Simulation summary

When a Ti4SiC2Sb(11-20) slab [P-6m2] (4.7 Å slab) is calculated with optPBE-vdW, the density of states within about 0.2 eV of the Fermi level is 0.666 states/eV per atom.
We ran GGA-PBEsol on an AlAu(110) slab [I4/mcm] (12.3 Å slab) (remark: doubtful) and found that its density of states within about 0.2 eV of the Fermi level is 0.332 states/eV per atom.
We ran GGA-PBEsol on Ba3SnCl2 [Immm] and found that its density of states within about 0.2 eV of the Fermi level is 0.322 states/eV per atom, its shear modulus (Hill average) is 11.78 GPa, its Young's modulus (Hill average) is 30.19 GPa, its Poisson's ratio (Hill average) is 0.282, its longitudinal speed of sound in a polycrystal is 2.905 km/s and its transverse speed of sound in a polycrystal is 1.601 km/s.
We ran r²SCAN on a SnNi2La2(100) slab [P4/mbm] (11.2 Å slab) and found that its density of states within about 0.2 eV of the Fermi level is 0.604 states/eV per atom.
We ran HSE on an AlGa3Ca(100) slab [I4mm] (8.6 Å slab) (remark: doubtful) and found that its density of states within about 0.2 eV of the Fermi level is 0.344 states/eV per atom.
When a RuNbP(010) slab [Pnma] (3.7 Å slab) is calculated with HSE, the density of states within about 0.2 eV of the Fermi level is 0.689 states/eV per atom.
We ran HSE on the (001) surface of Ni5Ga6 [Immm] (17.8 Å film) and found that its density of states within about 0.2 eV of the Fermi level is 0.306 states/eV per atom.
When a (100) film of Al3ZnBa (slab thickness of about 13 Å) is calculated with HISS (remark: doubtful), the density of states within about 0.2 eV of the Fermi level is 0.375 states/eV per atom.
We ran HSE on an Al3Ir2Ca2(100) slab [C2/m] (9.4 Å slab) and found that its density of states within about 0.2 eV of the Fermi level is 0.457 states/eV per atom.
We ran HSE on a (110) film of AlAg2Ti (roughly 8 Å in thickness, outermost Ti sites occupied by Ta) and found that its density of states within about 0.2 eV of the Fermi level is 0.477 states/eV per atom.
We ran HSE on the (110) surface of HfAu2Zn [Fm-3m] (4.6 Å film) (remark: doubtful) and found that its density of states within about 0.2 eV of the Fermi level is 0.509 states/eV per atom.
We ran r²SCAN+D3(BJ)-ATM on Sr3YZn4 [P4/mmm] and found that its density of states within about 0.2 eV of the Fermi level is 0.673 states/eV per atom.